Simulation summary

Within r2SCAN, BaCa<sub>2</sub>ZnO<sub>4</sub> in Cmmm (remark: doubtful: the cell and its end members may not have kept one structure) is found to have an enthalpy of mixing ΔH<sub>mix</sub> from the Cmmm end members Ca<sub>3</sub>ZnO<sub>4</sub> and Ba<sub>3</sub>ZnO<sub>4</sub> of 50.19 meV/atom.